DFT results

r²SCAN run on zinc-blende indium monophosphide, interstitial H atom neighboring substitutional Se on the P site (H_i–Se_P), net charge 0 e finished: Bader charge of In (one atom 0.6 Å from the defect's centre) = 0.87 e, Bader charge of P (mean over 3 atoms 2.6 Å from the defect's centre) = -0.82 e, Bader charge of In (mean over 3 atoms 4.1 Å from the defect's centre) = 0.87 e, Bader charge of In (mean over 3 atoms 4.3 Å from the defect's centre) = 0.85 e, Bader charge of P (mean over 3 atoms 4.9 Å from the defect's centre) = -0.81 e, Bader charge of P (one atom 5.0 Å from the defect's centre) = -0.82 e